Calculated properties

KMoS$_{2}$ (P$\bar{1}$), uniaxial [100] strain of +1%
functional: PBE
volume: 20.1 A^3/atom

Hf$_{3}$GeO$_{8}$ (P$\bar{4}$m2)
functional: r2SCAN
volume: 10.7 A^3/atom

Sb$_{4}$S$_{4}$BrI$_{3}$ (Pm), uniaxial [001] strain of -0.5%
functional: PBE+D3(BJ)
remark: doubtful
orientationally averaged effective hole mass (harmonic average): 1.244 m0

Ta$_{2}$NbN$_{3}$ (P$\bar{6}$), (0001) plane strained biaxially by -3.6%
functional: PBEsol
computed band-gap energy: 0.00 eV

In$_{2}$Sb$_{2}$Se$_{3}$Te$_{3}$, 2D slab
functional: PBEsol
average nearest-neighbor distance: 2.825 Å
separation of the outermost nuclei along the surface normal: 6.947 Å
lattice parameter a: 4.123 Å
b-axis lattice constant: 6.978 Å
avg. NN distance at the In site (6 neighbors): 2.888 Å

cubic Laves phase ScAl$_{2}$
functional: r2SCAN
N(E) within ~0.2 eV of E$_{F}$: 0.561 states/eV per atom

LaGd3O6 (Pm)
functional: PBE
remark: without LO-TO splitting
maximum zone-center phonon frequency (no LO-TO splitting): 536 cm^-1

MoSe$_{2}$, 2D slab
functional: PBE
remark: without LO-TO splitting
maximum zone-center phonon frequency (no LO-TO splitting): 343 cm^-1

ZrHf3O8 (P-4m2)
functional: PBE
remark: doubtful
orientationally averaged effective hole mass (harmonic average): 2.185 m0

MgSnO$_{2}$ (Imma)
functional: HSE06
computed lowest direct band-gap energy E$_{dir}$: 2.939 eV

ZnSnN$_{2}$ (P$\bar{6}$m2)
functional: LDA
E$_{f}$: 0.52 eV per atom

Ge7Sn (P3m1)
functional: MS2
remark: doubtful: it includes the strain energy of another functional's geometry
E$_{f}$: 0.04 eV per atom

SnF$_{2}$Br$_{2}$ (Cmmm), (010) plane strained biaxially by -1.2%
functional: HSE06
computed band-gap energy: 2.61 eV

RbCsGeF$_{6}$ (P3m1)
functional: SevenNet-l3i5 (machine-learned potential)
wavenumber of the lowest-lying optical phonon at the Brillouin zone centre (negative if imaginary): 54.79 cm^-1

Ge$_{3}$Si$_{5}$C$_{4}$ (Pm), (100) plane strained biaxially by +1.6%
functional: rSCAN
N(E) within ~0.4 eV of E$_{F}$: 0.152 states/eV per atom

GaAl$_{2}$F$_{9}$ (P4/mmm), uniaxial [110] strain of -1.5%
functional: SevenNet-l3i5 (machine-learned potential)
volume: 12.6 A^3/atom

Pb2Si4As3P3, sheet
functional: PBE
remark: doubtful
electron affinity: 4.41 eV

CsKCr$_{4}$As$_{4}$ (C2/m), at p = 3 GPa
functional: PBE
computed band-gap energy: 0.00 eV

HfTa2NbC4 (Cmmm), +3% uniaxial strain along [100], other dimensions held
functional: LDA
N(E) within ~0.2 eV of E$_{F}$: 0.316 states/eV per atom

1T-PtSe$_{2}$ (P$\bar{3}$m1), (0001) plane strained biaxially by +2%
functional: LDA
N(E) within ~0.2 eV of E$_{F}$: 0.264 states/eV per atom

CoPtSi$_{4}$ (P4/mmm), in the CoNiSi$_{4}$ lattice
functional: PBEsol
average nearest-neighbor distance: 2.272 Å
avg. NN distance at the Pt site (8 neighbors): 2.383 Å

rock-salt SrTe (Fm$\bar{3}$m), (001) plane strained biaxially by -0.8%
functional: PBEsol
orientationally averaged effective hole mass (harmonic average): 0.324 m0
energy difference ΔE with respect to the unstrained lattice: 1.387 meV atom⁻¹
⟨σ$_{∥}$⟩ (tension positive): -0.806 GPa

Sn$_{4}$S$_{5}$Se$_{3}$ (P3m1), (0001)-plane biaxial strain: +2.4%, cell clamped out of plane
functional: PBE+D3(BJ)
energy difference ΔE with respect to the unstrained lattice: 11.50 meV atom⁻¹
⟨σ$_{∥}$⟩ (tension positive): 3.127 GPa

VFeP2S6 (C2)
functional: r²SCANh
computed band-gap energy: 2.05 eV